Q: What does PBEsol ΔSCF on r2SCAN+rVV10 geometries give for a C atom (bonded to 3 H and N; one of 2 alike) of intact adsorbed SiH3(NMe2) on amorphous HfO2 with 6.7 OH groups/nm² (θ = 0.84 nm⁻²) (remark: not checked against measurements; one small patch, and a learned potential made the glass)?
A: The core-level C 1s binding-energy shift (relative to C bonded to 3 H and N in gaseous SiH3(NMe2)) is -1.15 eV.

Q: What does r2SCAN+rVV10 give for the reaction Si-O + H2O → Si-OH + H-O of one molecule with one Si-O bond in glassy TiSi2O6 (for one representative 1.61 Å Si–O bond, attacked Si coordinated by 4 O, leaving O by 2 Si, Si–O–Si angle 155°) (remark: not checked against measurements; a learned potential made the glass; other bonds change too; the search is unsure in glasses with a metal)?
A: The pre-reaction complex (PRC) formation energy from the free gas molecule and the empty glass host is -0.60 eV.

Task: estimate the rev-vdW-DF2 result for the conversion of cyclo[CH(SiH)CHCHCHCH]* to cyclo[CH(Si)CHCHCHCH]* plus H* on the (210)-oriented, Si-terminated HfSi slab (axes b < c < a) (remark: this method missed its lab check).
Answer: reaction barrier measured from the adsorbed reactant 0.59 eV

Q: What does ωB97M-V/C-PCM//B3LYP-D4 give for the aqueous cleavage of the Si-N bond of Si(NH2)F2-N(SiH3)2 (a cluster model of silicon nitride) by two HF (3 further explicit waters, etchant at 1 mol/L, its parts already together, associative path) (remark: this method missed its lab check)?
A: The G_rel of the reactant complex (RC) at 25 °C, with the infinitely separated reactants set to zero is 40.3 kJ mol⁻¹, the ΔG for forming the first intermediate, an adduct, from the separate reactants at 25 °C is -26.1 kJ mol⁻¹, the free energy of the second transition state (Si–F bond formation and hydrogen transfer) with respect to the isolated reactants at 25 °C is -19.9 kJ mol⁻¹, the Gibbs free energy of the second intermediate (adduct) relative to the separated reactants at 25 °C is -42.5 kJ mol⁻¹, the Gibbs free energy change at 25 °C from the separated reactants to the third transition state (2 H transfers) is -34.9 kJ mol⁻¹ and the free energy of adduct intermediate IM3 with respect to the isolated reactants at 25 °C is -91.5 kJ mol⁻¹.

Q: What does r2SCAN-D4//ωB97X-D3(BJ) give for the gas-phase acac-for-silyl exchange Pt(acac)2 + SiH2Cl2 → Pt(SiHCl2)(acac) + Hacac (Hacac: acetylacetone (enol), acac: acetylacetonate) (remark: not checked against measurements)?
A: The TS enthalpy at 298 K relative to separated reactants (singlet pathway, step 2 of 2) is 21.5 kJ mol⁻¹.

Q: What does HSE06 on r2SCAN+rVV10 geometries give for HfO2 (polar orthorhombic, Pca2_1) with Sr on 3.12% of cation sites and O-site vacancies of which 1.56% of O sites are compensating and 3.12% uncompensated (stress-free, single Hf31SrO61 special quasirandom structure, collective polarization reversal through the Pbcm intermediate with oxygen crossing the cation planes)?
A: The calculated bandgap energy (at the transition state) is 2.16 eV.

Task: estimate the PBEsol result for Cd on Ca's site next to a vacancy of Ca in CaF2 in Fm-3m (in the lowest form on its migration path) (remark: a rival form or path lies close; not checked against measurements).
Answer: relaxation volume for q = -2, EF at the VBM 16.4 Å^3 and relaxation volume (charge state -2, electron reservoir at the CBM) -5.3 Å^3

Q: What does HSE06 ΔSCF on r2SCAN+rVV10 geometries give for a surface Si atom (bonded to H and 3 Si; 2.0 Å below the adsorbate-free surface's top heavy atom) beside intact adsorbed RuO4 on Si(110), with one H on each top Si atom (coverage 0.80 per nm²) (remark: its lab check passed, but had no case like this; at best metastable, as a reacted form is lower; a bond of the surface opens)?
A: The Si 2p3/2 core ionization energy (relative to the vacuum level of the surface with no adsorbate, calibrated using one experimental peak) is 104.25 eV and the XPS chemical shift of Si 2p3/2 from the substrate component is 0.29 eV.

Task: estimate the HSE06 on r2SCAN geometries result for an O atom (bonded to 2 In and 2 Zn; 3.73 Å from the defect) at interstitial H (charge +1; as a hydroxyl; nearest metals Zn at 2.5 Å, In at 2.7 Å, Zn at 3.0 Å, Zn at 3.1 Å and Ga at 3.4 Å) in InGaZnO4 (amorphous, low density, 5.24 g/cm³) (remark: such values missed their lab check; a learned potential made the glass; includes a lasting rearrangement of the glass).
Answer: ¹⁷O QCC (C_Q) 2.17 MHz

Q: What does rev-vdW-DF2 give for adsorbed CH2N on Sc–Si-terminated ScSi(010) (lattice constants ordered c < a < b) (remark: this method missed its lab check)?
A: The ΔEf (vs. CH4(g), NH3(g), H2(g)) is 0.86 eV.

Task: estimate the r2SCAN+rVV10 on rescaled r2SCAN geometries result for interstitial I in Pt in Fm-3m (most stable site, I taken from HI with release of H2) (remark: not checked against measurements; run without spin, though r2SCAN would give the crystal moments; the small cell strains the interstitial, raising its energy).
Answer: solution energy without ZPE correction 7.54 eV and ΔE_sol (with r2SCAN ZPE correction) 7.57 eV

Task: estimate the rev-vdW-DF2 on r2SCAN+rVV10 geometries result for the reaction Ge-Se + NH3 → Ge-NH2 + H-Se of one molecule with one Ge-Se bond in glassy GeSe (for one representative 2.4 Å Ge–Se bond, attacked Ge coordinated by 4 Se, leaving Se by 2 Ge, Ge–Se–Ge angle 98°) (remark: the same calculation in r2SCAN+rVV10 missed its lab check on reaction energies; a learned potential made the glass).
Answer: reaction energy relative to the gas-phase molecule and the pristine glass (negative = exothermic) 1.32 eV

Task: estimate the HSE06 result for Si on C's site next to interstitial F in 4H-SiC in P63mc (in its lowest form at each charge) (remark: not checked against measurements).
Answer: E(+3/+1) - E_VBM 0.69 eV, ∂(ε(+3/+1) − E_VBM)/∂P 16 meV/GPa and rate of change with pressure of EC − ET for the (+3/+1) level -14 meV/GPa

Task: estimate the r2SCAN+rVV10 result for a single Mg adatom on bare CoSi2(111), ending in a Si-Co-Si trilayer.
Answer: closest Co separation at the diffusion saddle point (lowest-barrier hop) 2.44 Å, vertical distance above the clean surface's outermost atom at the saddle of the minimum-barrier hop 1.68 Å, Bader charge at the transition state for the most favourable hop 1.33 e and magnitude of the adatom's Hirshfeld spin moment at the transition state of the lowest-barrier hop 0.00 μ_B

Task: estimate the transition-state theory on r2SCAN+rVV10 result for a single Zn adatom at an A step (with a square microfacet) of Re(0001) (remark: this method missed its lab check on barriers; only a scale, as the barrier is under 3 kT).
Answer: single-path rate of terrace migration by hopping at 250 °C 1.2e+11 s⁻¹ and single-path rate of terrace migration by hopping at 400 °C 2.3e+11 s⁻¹

Task: estimate the G0W0@ωB97X-D3(BJ)//ωB97X-D3(BJ) result for gaseous InCl3(NH3) (name: amminetrichloroindium) (remark: not checked against measurements).
Answer: negative of the energy of occupied level 2 relative to vacuum, counted from the highest, degenerate levels grouped 11.4 eV, negative of the energy of occupied level 3 relative to vacuum, counted from the highest, degenerate levels grouped 11.6 eV, negative of the energy of occupied level 4 relative to vacuum, counted from the highest, degenerate levels grouped 12.5 eV, negative of the energy of occupied level 5 relative to vacuum, counted from the highest, degenerate levels grouped 13.4 eV, negative of the energy of occupied level 6 relative to vacuum, counted from the highest, degenerate levels grouped 15.8 eV and negative of the energy of occupied level 7 relative to vacuum, counted from the highest, degenerate levels grouped 19.2 eV